{"formula": "AgAsSeO₆(10-11) surface", "sg": "P312", "case": "terminated by 2 O over As and, on the other side, terminated by 2 O over Se", "xc": "r2SCAN", "average surface energy of the two slab faces [J m-2]": 0.60, "tensile surface stress averaged over both faces and all in-plane directions [N/m]": 0.2}
{"formula": "Dy₂O₂(CN₂)", "sg": "P-3m1", "case": "(01-11)-oriented surface, terminated by O over N, from the bulk band edges", "xc": "HSE06", "remark": "4f levels left out", "CBM depth below vacuum [eV]": 1.25}
{"formula": "Ba₈Al₁₀O₅(BO₃)₁₂", "sg": "P-1", "case": "substitutional N impurity at the O site, site 2i at 0.2 0.85 0.33", "xc": "r2SCAN with HSE06 band edges", "remark": "further charges may be stable", "acceptor level (0/-) above Ev [eV]": 2.72, "acceptor level (0/-) below Ec [eV]": 3.53}
{"formula": "CsHIF₇", "sg": "P-1", "case": "neutral F-site vacancy, site 2i at 0.47 0.31 0.66, F-rich", "xc": "r2SCAN", "defect formation energy [eV]": 3.40}
{"formula": "benitoite-type KMgP₃O₉", "case": "interstitial H atom", "xc": "HSE06", "transition level (+/-) above Ev [eV]": 4.00, "transition level (+/-) below Ec [eV]": 3.02}
{"formula": "BaMgMnF₇(12-1) surface", "sg": "P2₁/c", "case": "terminated by a half-occupied layer of F over a half-occupied layer of F and F", "xc": "r2SCAN+U", "filled surface-state position with respect to the VB maximum [eV]": 0.73, "isotropic surface stress f (tensile positive) [N/m]": 0.3}
{"formula": "Cu₂CdGeSeS₃(010) surface", "sg": "Cm", "case": "terminated by CuS over CdGeSeS, from the bulk band edges", "xc": "r2SCAN", "CBM depth below vacuum [eV]": 4.91}
{"formula": "Cu2GeTe0.733Se2.267", "sg": "Imm2", "case": "random alloy", "xc": "r2SCAN+rVV10", "⟨dNN(Cu–Te)⟩ [Å]": 2.53, "⟨dNN(Cu–Se)⟩ [Å]": 2.39, "⟨dNN(Ge–Te)⟩ [Å]": 2.62, "⟨dNN(Ge–Se)⟩ [Å]": 2.44}
{"formula": "BaZr₂F₁₀(11-2) surface", "sg": "C2/c", "case": "terminated by F (out of 3 F) over 2 F, 2 F (out of 3 F) and F, from the bulk band edges", "xc": "r2SCAN", "CBM depth below vacuum [eV]": 3.52}
{"formula": "Zr₃Ru₄In(10-11) surface", "sg": "R-3m", "case": "terminated by a half-occupied layer of In over Ru", "xc": "r2SCAN", "outward relaxation of surface In atoms relative to the slab center [Å]": -0.03}
{"formula": "Mg₂Ni₃O₈(110) surface", "sg": "C2/m", "case": "terminated by O over O and Mg", "xc": "r2SCAN+U", "outward relaxation of surface O atoms relative to the slab center [Å]": 0.01}
{"formula": "CsSi(P2O7)F", "sg": "P21", "case": "S on F's site", "xc": "r2SCAN with HSE06 band edges", "remark": "further charges may be stable", "transition level (3+/+) above Ev [eV]": 1.15, "transition level (3+/+) below Ec [eV]": 6.12, "donor level (+/0) above Ev [eV]": 2.10, "donor level (+/0) below Ec [eV]": 5.17, "acceptor level (0/-) above Ev [eV]": 3.86, "acceptor level (0/-) below Ec [eV]": 3.41}
{"formula": "C₂₄H₂₄Cl₆Cu₂N₄O₈(01-1) surface", "sg": "P-1", "case": "terminated by Cl over HCl, Cl, a half-occupied layer of C₂H₂, CH₂ and H, from the bulk band edges", "xc": "r2SCAN+rVV10", "VBM depth below vacuum [eV]": 5.46}
{"formula": "NaCl-type RhH(111) surface", "case": "terminated by a half-occupied layer of H over Rh", "xc": "r2SCAN", "surface energy σ [J m-2]": 1.27}
{"formula": "Na₂Ba₂UO₂S₄", "sg": "P-1", "case": "substitutional Mg impurity at the Na site, in the growth that favours it most", "xc": "r2SCAN with HSE06 band edges", "remark": "further charges may be stable", "formation energy at the VBM for charge state +1 [eV]": -0.62, "formation energy at the VBM for charge state 0 [eV]": 1.09}
{"formula": "ZnTe", "case": "Li migration by the interstitial mechanism, zinc-blende, charge +1", "xc": "HSE06", "remark": "this method missed its lab check", "3D migration barrier [eV]": 0.34}
{"formula": "SiC", "sg": "F-43m", "case": "Br migration by the interstitial mechanism, 3C, charge +1", "xc": "HSE06", "remark": "r2SCAN's barrier changed by -0.31 eV from the smaller supercell to the larger, so it may not be converged in the cell's size; In r2SCAN a form with the displaced host atom further from the guest, or the host further rearranged, lies up to 0.4 eV below the lowest compact form", "3D migration barrier [eV]": 1.48}
{"formula": "Y₆Se₅(001) surface", "sg": "C2/m", "case": "terminated by a half-occupied layer of Se over 3 Y", "xc": "r2SCAN+rVV10", "E_vac − EF [eV]": 4.18}
{"formula": "CaF2", "sg": "Fm-3m", "case": "Cl on F's site", "xc": "r2SCAN with HSE06 band edges", "unpaired-spin count for q = +2": 0.00, "unpaired-spin count for q = +1": 1, "unpaired-spin count for q = 0": 0.00}
{"formula": "monoclinic Dy₂O₃", "case": "Dy-site vacancy, site 4i at 0.19 0 0.14, in the growth that favours it most", "xc": "r2SCAN with HSE06 band edges", "formation energy at the VBM for charge state +3 [eV]": 3.26, "formation energy at the VBM for charge state +2 [eV]": 3.92, "formation energy at the VBM for charge state -1 [eV]": 6.90, "formation energy at the VBM for charge state -2 [eV]": 7.87, "formation energy at the VBM for charge state -3 [eV]": 9.57}
{"formula": "CaZrO3", "sg": "R3c", "case": "neutral O vacancy, O-rich", "xc": "r2SCAN", "defect formation energy (no ionic relaxation) [eV]": 7.14, "variation of the total magnetic moment [Bohr magnetons]": 0.0}
{"formula": "La₂Sb₀.₇₅Bi₀.₂₅", "sg": "I4/mmm", "case": "random mixed crystal", "xc": "r2SCAN+rVV10", "mean magnitude of ms(La) inside atomic spheres [Bohr magnetons]": 0.18}
{"formula": "gamma-Nb₄N₃(101) surface", "case": "terminated by a half-occupied layer of Nb over NbN", "xc": "r2SCAN", "isotropic surface stress f (tensile positive) [N/m]": 0.9}
{"formula": "double perovskite La₂ZnTiO₆", "case": "substitutional F impurity at the O site, site 4e at 0.34 0.22 0.04", "xc": "r2SCAN with HSE06 band edges", "remark": "further charges may be stable", "donor level (+/0) above Ev [eV]": 3.89, "donor level (+/0) below Ec [eV]": 0.80}
{"formula": "zircon-type HfSiO₄", "case": "Niᵢ migration, q=+2, unpaired electrons: 2", "xc": "HSE06", "migration barrier Em in the [0 0 1] direction [eV]": 0.79}
{"formula": "α-AlF3", "sg": "R-3c", "case": "Mg on Al's site", "xc": "r2SCAN with HSE06 band edges", "remark": "further charges may be stable", "acceptor level (0/-) above Ev [eV]": 3.17, "acceptor level (0/-) below Ec [eV]": 7.34}
{"formula": "bixbyite In2O3", "sg": "Ia-3", "case": "C on O's site next to Zn on In's site", "xc": "HSE06", "remark": "C_O–Zn_In(+5) may not be converged; C_O(+6) may not be converged", "binding energy Eb (positive if bound) for Fermi level in the middle of the gap [eV]": 3.79}
{"formula": "Y₄Zr₃O₁₂", "sg": "P-1", "case": "substitutional Cl impurity at the O site, site 2i at 0.41 0.58 0.18", "xc": "r2SCAN with HSE06 band edges", "ZPL for capture of a valence-band hole (initial charge state 0) [eV]": 4.85, "Franck–Condon shift for hole capture at charge 0 [eV]": 0.97, "mean energy of the phonons coupled to hole capture by a centre of charge 0 [meV]": 66, "Huang–Rhys factor S (lower bound, hole capture, q = 0)": 14.8, "classical barrier height Eb for nonradiative h⁺ capture at q = 0 [eV]": 3.88, "PL peak position for radiative hole capture by the 0 charge state [eV]": 3.88}
{"formula": "ordered Mg₀.₇₅Zn₀.₂₅Te", "sg": "P-43m", "case": "substitutional vanadium impurity at the Mg site", "xc": "r2SCAN+rVV10 with HSE06 band edges", "zero-phonon transition energy for electron capture by the q = +1 defect [eV]": 1.61, "structural relaxation energy after a defect of charge +1 captures an electron [eV]": 0.30, "avg. phonon energy (e⁻ capture at q = +1) [meV]": 22, "S (Huang–Rhys, lower bound) for e⁻ capture at q = +1": 13.7, "classical energy barrier to non-radiative electron capture by the defect in charge state +1 [eV]": 1.46, "peak emission energy Eem for electron capture at charge +1 (if radiative) [eV]": 1.31}
{"formula": "Hf3ZrO8", "sg": "P1", "case": "Cl on O's site, site 1a at 0.34 0.64 0.6", "xc": "r2SCAN with HSE06 band edges", "FWHM at 300 K of the luminescence from hole capture by a centre of charge 0 [eV]": 0.58}
{"formula": "CdGeAsP", "sg": "I2₁2₁2₁", "case": "substitutional Co impurity at the Ge site", "xc": "r2SCAN with HSE06 band edges", "donor level (+/0) above Ev [eV]": 0.25, "donor level (+/0) below Ec [eV]": 0.80, "acceptor level (0/-) above Ev [eV]": 0.66, "acceptor level (0/-) below Ec [eV]": 0.39, "double acceptor level (-/2-) above Ev [eV]": 0.71, "double acceptor level (-/2-) below Ec [eV]": 0.34}
{"formula": "GeAsP", "sg": "C2", "xc": "r2SCAN+rVV10", "depth of the monolayer conduction band minimum below the vacuum level [eV]": 3.77, "geometric thickness of one layer (without vdW radii) [Å]": 3.08, "lattice strain on going from bulk to free-standing monolayer [%]": 0.0, "bulk layer spacing d [Å]": 6.00, "shortest interlayer contact [Å]": 3.48}